According to HSE06 on r2SCAN geometries, the 40 In atoms in In-Ga-Zn oxide (amorphous, 5:1:3 metal atomic ratio) (defect-free quenched configuration #3) (remark: such values missed their lab check, which had only other elements; a learned potential made the glass) has a mean size of the quadrupole coupling C_Q of ¹¹⁵In (over all) of 210 MHz, a mean size of the quadrupole coupling C_Q of ¹¹⁵In (over the 21 bonded to 5 O) of 212 MHz and a mean size of the quadrupole coupling C_Q of ¹¹⁵In (over the 18 bonded to 6 O) of 203 MHz.
At the LAK on r2SCAN geometries level, amorphous In-Ga-Zn oxide (In:Ga:Zn = 3:1:2) (defect-free) (remark: such values missed their lab check, which had only other elements; a learned potential made the glass) shows a mean size of the quadrupole coupling C_Q of ¹¹⁵In (mean over 7 quenched samples) of 205 MHz, a mean size of the quadrupole coupling C_Q of ¹¹⁵In (lowest of 7 quenched samples) of 191 MHz, a mean size of the quadrupole coupling C_Q of ¹¹⁵In (highest of 7 quenched samples) of 218 MHz and a scatter (1σ) of the mean size of the quadrupole coupling C_Q of ¹¹⁵In (over 7 quenched samples) of 11 MHz.
According to HSE06 on r2SCAN geometries, the 18 In atoms in In-Ga-Zn oxide (amorphous, 1:1:2 metal atomic ratio) (defect-free quenched configuration #3) (remark: such values missed their lab check, which had only other elements; a learned potential made the glass) has a mean size of the quadrupole coupling C_Q of ¹¹⁵In (over all) of 216 MHz, a mean size of the quadrupole coupling C_Q of ¹¹⁵In (over the 11 bonded to 5 O) of 227 MHz and a mean size of the quadrupole coupling C_Q of ¹¹⁵In (over the 6 bonded to 6 O) of 203 MHz.
At the LAK on r2SCAN geometries level, the 28 In atoms in amorphous In-Ga-Zn oxide (In:Ga:Zn = 2:1:2) (defect-free, quenched sample 4) (remark: such values missed their lab check, which had only other elements; a learned potential made the glass) shows a mean size of the quadrupole coupling C_Q of ¹¹⁵In (over all) of 189 MHz, a mean size of the quadrupole coupling C_Q of ¹¹⁵In (over the 14 bonded to 5 O) of 199 MHz and a mean size of the quadrupole coupling C_Q of ¹¹⁵In (over the 13 bonded to 6 O) of 179 MHz.
According to r²SCAN, In-Ga-Zn oxide (amorphous, 1:3:6 metal atomic ratio) (defectless) (remark: such values missed their lab check, which had only other elements; a learned potential made the glass) has a mean size of the quadrupole coupling C_Q of ¹¹⁵In (mean over 4 quenched samples) of 218 MHz, a mean size of the quadrupole coupling C_Q of ¹¹⁵In (lowest of 4 quenched samples) of 182 MHz, a mean size of the quadrupole coupling C_Q of ¹¹⁵In (highest of 4 quenched samples) of 263 MHz and a scatter (1σ) of the mean size of the quadrupole coupling C_Q of ¹¹⁵In (over 4 quenched samples) of 39 MHz.
According to r²SCAN, the 24 In atoms in a-InGaZnO4 obtained at a quenching rate of 270 K ps⁻¹ (defect-free quenched configuration #5) (remark: such values missed their lab check, which had only other elements; a learned potential made the glass) has a mean size of the quadrupole coupling C_Q of ¹¹⁵In (over all) of 214 MHz, a mean size of the quadrupole coupling C_Q of ¹¹⁵In (over the 14 bonded to 5 O) of 234 MHz and a mean size of the quadrupole coupling C_Q of ¹¹⁵In (over the 9 bonded to 6 O) of 176 MHz.
At the r²SCAN level, the 36 In atoms in amorphous indium-zinc oxide (1:1 In:Zn) (defect-free quenched configuration #2) (remark: such values missed their lab check, which had only other elements; a learned potential made the glass) shows a mean size of the quadrupole coupling C_Q of ¹¹⁵In (over all) of 205 MHz, a mean size of the quadrupole coupling C_Q of ¹¹⁵In (over the 17 bonded to 5 O) of 217 MHz and a mean size of the quadrupole coupling C_Q of ¹¹⁵In (over the 17 bonded to 6 O) of 186 MHz.
At the HSE06 on r2SCAN geometries level, the 18 In atoms in amorphous indium-zinc oxide (1:3 In:Zn) (defect-free quenched configuration #4) (remark: such values missed their lab check, which had only other elements; a learned potential made the glass) shows a mean size of the quadrupole coupling C_Q of ¹¹⁵In (over all) of 189 MHz, a mean size of the quadrupole coupling C_Q of ¹¹⁵In (over the 9 bonded to 5 O) of 223 MHz and a mean size of the quadrupole coupling C_Q of ¹¹⁵In (over the 9 bonded to 6 O) of 155 MHz.